| Compound | Case | Theory | Remark | Result |
|---|---|---|---|---|
| the gas-phase reaction TePhCl → TeCl + Ph | - | a collision-limit estimate on ωB97M-V//PBE0-D3(BJ) | not checked against measurements; spin-orbit coupling is treated only roughly | log₁₀ of the upper-bound high-pressure-limit rate coefficient in s⁻¹ at 200 °C -10.7; log₁₀ of the upper-bound high-pressure-limit rate coefficient in s⁻¹ at 300 °C -5.6; log₁₀ of the upper-bound high-pressure-limit rate coefficient in s⁻¹ at 400 °C -2.1 |
| a free-standing (011) film of 8 cation layers cut from polar orthorhombic (Pca21) ZrO2 | polar axis c, with 1 × (F⁻ added on the positive face and O replaced by F on the negative face) per 38 Å² cell | r2SCAN+rVV10 | not checked against measurements | ⟨M–F⟩ bond length of 2-coordinated F at the negative polar (P⁻) termination 2.21 Å; average net Bader charge of F with 2 cation neighbors at the P− surface -0.79 e; ⟨M–O⟩ bond length of 2-coordinated O at the negative polar (P⁻) termination 2.03 Å; average net Bader charge of O with 2 cation neighbors at the P− surface -1.27 e; ⟨M–O⟩ bond length of 3-coordinated O at the negative polar (P⁻) termination 2.13 Å; average net Bader charge of O with 3 cation neighbors at the P− surface -1.32 e |
| β-Si3N4(0001) with 6.0 NH2/nm² and 6.0 NH/nm² | band of the symmetric N-H stretch of hydrogen-bonded NH2 bonded to Si (one mode per cell) at the reacting site before the step N-MoF5* + N2H4 → N-MoF4(NHNH2)* + HF (earlier: MoF6 binds at N-H and loses F as HF; one surface proton had also moved), A_cell = 1.5 nm² | DFT (PBEsol) | - | mean length of the bonds involved in the stretch 1.025 Å |
| thermal ALD of IrAl on Al/Ir-terminated IrAl(110) from Ir(EtCp)(cod), then Al(N(CH3)2)3, then H2 | doses: 10 Pa for 2 s then 100 Pa for 10 s then 100 Pa for 10 s, with 5 s purges, cod: 1,5-cyclooctadiene | a mean-field microkinetic model on RPBE//rev-vdW-DF2 (worse than guessing on published processes) | this model missed its lab check; the model has no sink for the precursor's carbon, so any that stays limits growth; no growth of IrAl; that may be false, as this functional puts deposition too far uphill | net Al GPC at 100 °C 0.00 atoms/nm²; net Ir GPC at 100 °C 0.00 atoms/nm² |
| F2 on an otherwise clean Mo(110) surface | coverage 0.89 per nm², reacted: split into 2 × F (on Mo), 1 F-F bond opened | r2SCAN+rVV10 in VASP | this method missed its lab check | reactive chemisorption energy, gas-phase reference (negative = exothermic) -8.62 eV |
| third transition state in the aqueous cleavage of the Hf-O bond of Hf(OH)3-OTi(OH)3 (a cluster model of doped or mixed HfO2) by HF | 3 further explicit waters, etchant at 1 mol/L, a path on which the metal first binds the new group; at this point: Hf-O breaks | ωB97M-V/SMD//B3LYP-D4 | - | WBI(Hf–O_leaving) 0.05; IAO-derived charge of the hafnium center 1.84 e; net atomic charge of the leaving O from IAO population analysis -0.77 e |
| amorphous GaZnO_x (Ga/Zn = 1/2) | O atom (bonded to 2 Ga and 1 Zn; 3.92 Å from the defect) at interstitial H (charge +1; as a hydroxyl; nearest metals Ga at 2.4 Å, Zn at 2.5 Å, Zn at 2.5 Å, Zn at 2.6 Å and Zn at 2.8 Å) | LAK on r2SCAN geometries | such values missed their lab check; a learned potential made the glass; includes a lasting rearrangement of the glass | nuclear quadrupole coupling constant C_Q of ¹⁷O 4.99 MHz |
| In-Ga-Zn oxide (amorphous, 3:2:1 metal atomic ratio) | O atom (bonded to 2 In and 2 Ga; 3.37 Å from the defect) at interstitial H (charge +1; as a hydroxyl; nearest metals Ga at 2.4 Å, In at 2.6 Å, In at 2.9 Å, In at 2.9 Å and In at 3.1 Å) | DFT (r2SCAN) | such values missed their lab check; a learned potential made the glass; includes a lasting rearrangement of the glass | nuclear quadrupole coupling constant C_Q of ¹⁷O -2.78 MHz; electric-field-gradient (EFG) asymmetry η 0.50 |
| *C6H6 + *O → *cyclo[CCHCHCHCHCH] + *OH on the (10-15) facet of Ru | - | rev-vdW-DF2 | not checked against measurements | reaction energy with each species adsorbed separately 0.14 eV |
| the gas-phase reaction Zr(NEt2)(OMe)3 → ZrH(OMe)3 + EtN=CHMe | - | transition-state theory on r2SCAN-D4//PBE0-D3(BJ) | not checked against measurements; the saddle lies below the separated products | log10 k_uni (s⁻¹) in the high-pressure limit at 200 °C -4.1; log10 k_uni (s⁻¹) in the high-pressure limit at 300 °C -1.1; log10 k_uni (s⁻¹) in the high-pressure limit at 400 °C 1.0 |
| InGaZnO4 (amorphous, quench rate = 270 K/ps) | O atom (bonded to 3 In; 2.24 Å from the defect) at an O vacancy holding one H (charge -1; as H on metal; the missing O was bonded to 2 In and 1 Ga; nearest metals Zn at 1.7 Å, In at 2.0 Å, In at 2.5 Å, Zn at 3.0 Å and Ga at 3.5 Å) | DFT (r2SCAN) | not checked against measurements; a learned potential made the glass; it may ionize in a larger cell; metals trap two of the electrons, and in HSE06 such forms are almost never as stable as charge +1; without the cell's charged background, about 0.2 eV higher per unit of positive charge; with the core hole its sign may differ | initial-state ΔBE(O 1s) vs. the O mean in the defect-free film -0.10 eV; initial-state ΔBE(O 1s) vs. the same atom without the defect -0.08 eV |
| atomic F adsorbed on TiN(111), with a full layer of NH in the places of the next N | coverage 1.08 per nm² | r2SCAN+rVV10 | an idealized termination; a bond of the surface opens | slab deformation energy 2.85 eV; adsorbate-surface interaction energy E_int at the adsorbed geometry -7.22 eV; nonlocal dispersion component of E_ads 0.05 eV; change in zero-point energy upon adsorption 0.05 eV; ω_max of the adsorbate (harmonic) 704 cm⁻¹ |